DFT results

| crystal | symmetry | functional | remark | result | measured |
|---|---|---|---|---|---|
| Ba3MnSbF5 | #129 | r2SCAN+U | - | largest atomic moment 4.40 μB; magnetisation 0.00 T; lead of parallel spins over the best other order -227 meV per magnetic atom | - |
| hafnium titanium sulfide (Hf2Ti3S2) | #12 | r²SCAN | the magnetic order is undecided | largest atomic moment 0.21 μB; magnetisation 0.08 T; size of the spin polarisation at Fermi level 11 %; lead of parallel spins over the best other order 4 meV per magnetic atom | - |
| sodium iron oxide (Na3FeO4) | #121 | r2SCAN+U | - | largest atomic moment 2.40 μB; magnetisation 0.00 T; lead of parallel spins over the best other order -1.9 meV per magnetic atom | - |
| manganese niobium oxide (MnNbO3) | #204 | r²SCAN | - | largest atomic moment 4.49 μB; magnetisation 0.81 T; size of the spin polarisation at Fermi level 80 %; lead of parallel spins over the best other order 13 meV per magnetic atom | - |
| thorium nickel arsenide (ThNiAs2) | #129 | r²SCAN | the magnetic order is undecided | largest atomic moment 0.24 μB; magnetisation 0.04 T; size of the spin polarisation at Fermi level 72 %; lead of parallel spins over the best other order 0.0 meV per magnetic atom | - |
| Li6Mn5O12 | C2/m | r2SCAN+U | - | largest atomic moment 3.31 μB; magnetisation 0.00 T; lead of parallel spins over the best other order -22.4 meV per magnetic atom | - |
| huntite-type LaFe3(BO3)4 | - | r2SCAN+U | - | largest atomic moment 4.03 μB; magnetisation 0.00 T; lead of parallel spins over the best other order -18 meV per magnetic atom | - |
| manganese sulfide (MnS) | #194 | r²SCAN | - | largest atomic moment 4.24 μB; magnetisation 0.00 T; lead of parallel spins over the best other order -221 meV per magnetic atom | MnS (α, Fm-3m): ordered moment = 5 μB (for Mn, 4.2 K) |
| nickel iron oxide (Ni3Fe3O8) | #12 | r²SCAN | - | largest atomic moment 3.82 μB; magnetisation 0.17 T; lead of parallel spins over the best other order -147 meV per magnetic atom | - |
| chromium aluminum boride (Cr3AlB2) | #59 | r²SCAN | - | largest atomic moment 1.98 μB; magnetisation 0.00 T; size of the spin polarisation at Fermi level 0.0 %; lead of parallel spins over the best other order -46 meV per magnetic atom | - |
| barium manganese technetium oxide (BaMnTc2O6) | #105 | r2SCAN+U | - | largest atomic moment 4.30 μB; magnetisation 0.00 T; lead of parallel spins over the best other order -187.9 meV per magnetic atom | - |
| Cs2CrMoCl6 | P-1 | r2SCAN+U | - | largest atomic moment 3.43 μB; magnetisation 0.00 T; lead of parallel spins over the best other order -43 meV per magnetic atom | - |